[DD-r2SCAN] alpha-aluminum oxide [R-3c], substitutional ruthenium on the aluminum site (Ru(Al)), N↑ − N↓ equivalent to 2 μB at q = -3 and 1 μB at q = -4, higher-lying local minimum at q = -3 (remark: one charge is never the lowest (negative U); an unsure charge correction; one vibration describes it poorly; such barriers missed their lab check, and real ones can be far lower): classical barrier for electron capture at charge state -3 (configuration-coordinate diagram) = 1.31 eV
[r2SCAN + T-matrix and Boltzmann transport] zinc-blende BP [F-43m], Sb on B's site, charge +2, no free-carrier scattering, 1e20 defects/cm³ (remark: this method missed its lab check on dopants that give free carriers): κL (300 K, boundary MFP 20 nm) = 26.3 W/m·K, κL (300 K, boundary MFP 100 nm) = 56.2 W/m·K, κL (300 K, boundary MFP 1000 nm) = 87.2 W/m·K
[r2SCAN] amorphous InGaO_x (In/Ga = 2/1), O atom (bonded to 3 In and 1 Ga at 1.95 to 2.40 Å), sample 1, generated by quenching, no defect introduced (remark: such values missed their lab check; a learned potential made the glass; the sign means little, as η is near 1): ¹⁷O quadrupolar coupling constant C_Q = -2.79 MHz, EFG tensor asymmetry = 0.90
[rev-vdW-DF2] SiF(CH3)2* on Ir(111) (remark: this method missed its lab check): formation energy (gas-phase reference states: CH4, SiH4, HF, H2) = -2.21 eV
[G0W0@r2SCAN + r2SCAN relaxation energies] trigonal yttrium oxyfluoride, tungsten in an interstitial position (W(i)) (remark: a lower state may be missing; spin-orbit coupling matters here, and is left out; less sure for a partly filled d or f shell; an unsure finite-size correction; the host's gap may be too narrow; not converged with the cell's size; not checked against measurements): E(3+/2+) - E_VBM = 2.99 eV
[transition-state theory with Eckart tunneling on PBE0-D3(BJ)//ωB97X-D3(BJ)] gas-phase addition pathway from MoO2Br2 + SiH4 to MoO(SiH3)(OH)Br2 (remark: not checked against measurements; may be far slower at low pressure): log10 of the high-pressure-limit rate constant (cm³ molecule⁻¹ s⁻¹) at 100 °C = -34.7, log10 of the high-pressure-limit rate constant (cm³ molecule⁻¹ s⁻¹) at 200 °C = -30.3, log10 of the high-pressure-limit rate constant (cm³ molecule⁻¹ s⁻¹) at 300 °C = -27.3, log10 of the high-pressure-limit rate constant (cm³ molecule⁻¹ s⁻¹) at 400 °C = -25.1
[r2SCAN + Boltzmann transport with a constant relaxation time] B2 CuZn, DFT-r2SCAN optimised crystal structure (remark: this method missed its lab check on Hall coefficients for a constant mean free path): low-field ordinary Hall constant at 295 K (positive if hole-like) = 0.126 ×10⁻¹⁰ m³/C
[RPBE//rev-vdW-DF2] the reaction CH2C(CH)OH* → CH2C(CH)O* + H* on Ni(111) (remark: not checked against measurements): energy of reaction with all species adsorbed separately = 0.28 eV
[rev-vdW-DF2] Al(CH3CH(CH2)CH3)I2 adsorbed at the Al/Sc-terminated (111) face of Al3Sc (remark: some starts fell apart, so it may be short-lived): change in zero-point energy upon adsorption = -0.01 eV, net Bader charge of the adsorbate = -0.90 e, ΔWF on adsorption, 1.16 nm² per adsorbate = -0.10 eV, largest harmonic frequency of the adsorbed species = 3003 cm⁻¹
[r2SCAN-D4/SMD//B3LYP-D4 with no outer waters] aqueous conversion of [Ta(C4H3O6)(OH)3]⁻ (distorted octahedral, singlet, ligand bound by 1 alcohol O and 2 carboxyl O, protonated at alcohol O) to [Ta(C4H3O6)(OH)3(H2O)]⁻ (octahedral, singlet, ligand bound by 1 alcohol O and 1 carboxyl O, protonated at alcohol O), balanced by liquid water; ligand, in any protonation state: L-tartrate (remark: not checked against measurements): standard Gibbs energy change at 25 °C = 15.6 kJ mol⁻¹
[rev-vdW-DF2] C adatom on the Al-terminated (110) surface of γ-TiAl (remark: this method missed its lab check): E_form using CH4 gas and H2 gas as references = 1.24 eV
[ωB97X-D3(BJ)] gaseous BCl3(NMe3), name: trichloro(trimethylamine)boron: B–Cl distance (center to ligand) = 1.836 Å, boron–nitrogen distance = 1.650 Å, angle between two B–Cl bonds = 111 deg, bond angle ∠(Cl–B–N) = 108 deg
[a collision-limit estimate on ωB97M-V//PBE0-D3(BJ)] the gas-phase reaction [RhCl(PF3)2]2 → 2 RhCl(PF3)2 (remark: not checked against measurements): log10(k∞,max/s⁻¹) at 200 °C = -5.0, log10(k∞,max/s⁻¹) at 300 °C = -0.4, log10(k∞,max/s⁻¹) at 400 °C = 2.8
[RPBE//rev-vdW-DF2] CH2NH2(ads) → CH2NH(ads) + H(ads) on Al-terminated Al3Ta(110) (remark: not checked against measurements): energy of reaction with all species adsorbed separately = 0.86 eV
[optB88-vdW//rev-vdW-DF2] scission of surface-bound WO(CH3)F3 into surface-bound WOF3 and CH3 on W(110) (remark: the same calculation in rev-vdW-DF2 missed its lab check): ETS − EIS, with the adsorbed reactant as initial state = 0.61 eV
[rev-vdW-DF2//r2SCAN+rVV10] F adsorbed on Ge(100)-(2×1):Cl, one Cl per dimer atom, at an adsorbate coverage of 0.78 per square nanometre (remark: not checked against measurements; a bond of the surface opens): adsorption energy E_ads (negative = exothermic) = -3.46 eV, adsorption energy E_ads, with ½ E(F2) as the adsorbate reference = -2.28 eV